Simulation summary

We ran PBEsol ΔSCF on r2SCAN+rVV10 geometries on a C atom (bonded to 2 H, O and C) of intact adsorbed EtOH on clean bixbyite In₂O₃(111) surface (adsorbate coverage of 0.56 per nm²) and found that its BE(C 1s) relative to E_vac of the surface prior to adsorption (single-line experimental calibration) is 292.02 eV. When a C atom (in C4H10N; bonded to 3 H and C; one of 2 alike) of the adsorbed product of the step SiH2(NEt2)2 → SiH2(NEt2)* + NEt2* on pristine monoclinic HfO₂(1̄11) (adsorbate coverage of 0.76 per nm²) is calculated with HSE06 ΔSCF on r2SCAN+rVV10 geometries (remark: its lab check passed, but had no case like this; the product may have lower forms), the BE(C 1s) relative to E_vac of the surface prior to adsorption (single-line experimental calibration) is 289.46 eV. When a C atom (bonded to 3 H and N; 5.4 Å above the adsorbate-free surface's top heavy atom; one of 4 alike) of intact adsorbed HfCp(NMe2)3 on hydroxylated anatase TiO2(001), with 4.7 terminal OH per nm² (coverage 0.78 per nm²) is calculated with HSE06 ΔSCF on r2SCAN+rVV10 geometries (remark: its lab check passed, but had no case like this; the real surface's full reconstruction is left out; at best metastable, as a reacted form is lower), the BE(C 1s) relative to E_vac of the surface prior to adsorption (single-line experimental calibration) is 291.28 eV. We ran RPBE ΔSCF on r2SCAN+rVV10 geometries on a C atom (bonded to H, 2 C and Ru, and to Mo of the surface; C-C 1.44 to 1.49 Å, C-Ru 2.18 Å, C-surface Mo 2.46 Å) of intact adsorbed (benzene)(1,3-cyclohexadiene)ruthenium on clean Mo(110) surface (adsorbate coverage of 0.89 per nm²) (remark: its lab check passed, but had no case like this; partly dissociated, with a bond stretched by over 18%) and found that its C 1s core-level binding energy (CLBE, Fermi-level reference, aligned to one measured peak) is 284.64 eV. When a C atom (bonded to 2 H and C, and to Si of the surface) of intact adsorbed GaEt3 on bare (0001) β-Si₃N₄ (adsorbate coverage of 0.67 per nm²) is calculated with PBEsol ΔSCF on r2SCAN+rVV10 geometries (remark: its lab check passed, but had no case like this; the surface is metastable, as it has a lower form; partly dissociated, with a bond stretched by over 18%; at best metastable, as a reacted form is lower), the BE(C 1s) relative to E_vac of the surface prior to adsorption (single-line experimental calibration) is 290.16 eV. When a C atom (in C2H5; bonded to 3 H and C) of reacted GaEt3 (split into C4H10Ga (on O) and C2H5CuO (with CuO from the slab, with no bond to the surface)) on clean Cu₂O(111) slab (adsorbate coverage of 0.81 per nm²) is calculated with HSE06 ΔSCF on r2SCAN+rVV10 geometries (remark: its lab check passed, but had no case like this; another termination may be more stable; the surface is metastable, as it has a lower form; includes a rearrangement of the slab; other products may be lower), the BE(C 1s) relative to E_vac of the surface prior to adsorption (single-line experimental calibration) is 289.60 eV. We ran PBEsol ΔSCF on r2SCAN+rVV10 geometries on a C atom (bonded to H, 2 C and Mg; C-C 1.37 to 1.45 Å, C-Mg 2.52 Å; one of 2 alike) of intact adsorbed MgCp2 on Ge(100)-p(2×2) (clean, buckled dimers) (adsorbate coverage of 0.78 per nm²) (remark: its lab check passed, but had no case like this; partly dissociated, with a bond stretched by over 18%; less sure, as electrons probably drifted into a level that the hole pulls down) and found that its BE(C 1s) relative to E_vac of the surface prior to adsorption (single-line experimental calibration) is 289.18 eV. When a C atom (in CO; bonded to O, and to 3 Cu of the surface) of the adsorbed product of the step Ni(CO)4 → Ni(CO)3* + CO* on bare Cu(111) (coverage 1.14 per nm²) is calculated with PBEsol ΔSCF on r2SCAN+rVV10 geometries (remark: its lab check passed, but had no case like this; the product may have lower forms), the C 1s core-level binding energy (CLBE, Fermi-level reference, aligned to one measured peak) is 285.75 eV. When a C atom (in C4H10InO3; bonded to 2 H, C and In) of the adsorbed product of the step O-InEt2* + O3 → O-InEt(OOOEt)* (earlier: InEt3 binds at O-H and loses Et as C2H6) on low-cristobalite SiO₂ (101) facet terminated by single silanols at 4.9/nm² (adsorbate coverage of 0.61 per nm²) is calculated with PBEsol ΔSCF on r2SCAN+rVV10 geometries (remark: its lab check passed, but had no case like this; the product may have lower forms), the BE(C 1s) relative to E_vac of the surface prior to adsorption (single-line experimental calibration) is 290.07 eV. We ran r2SCAN ΔSCF on r2SCAN+rVV10 geometries on a C atom (in C6O5W; bonded to O and W; C-O 1.15 Å, C-W 2.00 Å; one of 2 alike) of reacted W(CO)6 (split into C6O5W (on Si and Ti) and O (on Si and Ti)) on bare C54-TiSi2(001) (coverage 0.64 per nm²) (remark: its lab check passed, but had no case like this; the thin slab distorts; the surface is metastable, as it has a lower form; other products may be lower; a charge-transfer final state, so the main line may lie higher) and found that its C 1s core-level binding energy (CLBE, Fermi-level reference, aligned to one measured peak) is 286.21 eV. When a C atom (in C6H18HfN3; bonded to 3 H and N; one of 6 alike) of the adsorbed product of the step N-H* + Hf(NMe2)4 → N-Hf(NMe2)3* + HNMe2 on θ-TaN(0001), with a full layer of NH in the places of the next N (coverage 1.12 per nm²) is calculated with r2SCAN ΔSCF on r2SCAN+rVV10 geometries (remark: its lab check passed, but had no case like this; an idealized termination; the program warned about the relaxation's electronic state; the slab is probably too thin, so it may be 0.4 eV off; the product may have lower forms; the hole is probably overscreened in this small cell), the C 1s core-level binding energy (CLBE, Fermi-level reference, aligned to one measured peak) is 285.52 eV. We ran r2SCAN ΔSCF on r2SCAN+rVV10 geometries on a C atom (in CH3; bonded to 3 H, and to Si of the surface) of reacted AlMe3 (split into C2H6AlCl (with Cl from the slab, on Cl) and CH3 (on Si)) on Si0.5Ge0.5(100)-(2×1), with one Cl on each dimer atom (coverage 0.82 per nm²) (remark: its lab check passed, but had no case like this; one random arrangement of the alloy; other products may be lower) and found that its BE(C 1s) relative to E_vac of the surface prior to adsorption (single-line experimental calibration) is 289.19 eV. We ran r2SCAN ΔSCF on r2SCAN+rVV10 geometries on a C atom (bonded to F and 2 C; one of 2 alike) of intact adsorbed hexafluorobutadiene on clean GaAs(110) slab (adsorbate coverage of 0.74 per nm²) (remark: its lab check passed, but had no case like this; less sure, as electrons probably drifted into a level that the hole pulls down) and found that its BE(C 1s) relative to E_vac of the surface prior to adsorption (single-line experimental calibration) is 291.87 eV. We ran PBEsol ΔSCF on r2SCAN+rVV10 geometries on a C atom (bonded to 3 H and O) of intact adsorbed MeOH on AlN(0001) surface with three F atoms per four surface Al atoms (adsorbate coverage of 1.00 per nm²) (remark: its lab check passed, but had no case like this; the slab has an unscreened polarization field; the slab's own field lowers the top's lines by roughly 0.55 eV against the substrate's; a bond of the surface opens) and found that its BE(C 1s) relative to E_vac of the surface prior to adsorption (single-line experimental calibration) is 292.60 eV.